r²SCAN gives an In atom (neighbours O at 2.06, 2.09, 2.22, 2.23, 2.26 and 2.26 Å; nearest metal Ga at 3.02 Å; 2.8 Å from the defect) at interstitial H (charge +1; as a hydroxyl; nearest metals Ga at 2.5 Å, Zn at 2.7 Å, Zn at 2.7 Å, In at 2.8 Å and Zn at 2.8 Å) in amorphous InGaZnO4 generated with a cooling rate of 3 K/ps (remark: such values missed their lab check, which had only other elements; a learned potential made the glass) a ¹¹⁵In nuclear quadrupole coupling constant (C_Q) of -277 MHz and a η (EFG) of 0.28.
r²SCAN predicts that an In atom (neighbours O at 2.09, 2.10, 2.16, 2.17, 2.37 and 2.41 Å; nearest metal Ga at 3.14 Å; 2.84 Å from the defect) at interstitial H (charge +1; as a hydroxyl; nearest metals Ga at 2.7 Å, In at 2.8 Å, In at 2.8 Å, In at 2.8 Å and Zn at 2.9 Å) in amorphous In-Ga-Zn oxide (In:Ga:Zn = 3:1:2) (remark: such values missed their lab check, which had only other elements; a learned potential made the glass; includes a lasting rearrangement of the glass) has a ¹¹⁵In nuclear quadrupole coupling constant (C_Q) of 326 MHz and a η (EFG) of 0.20.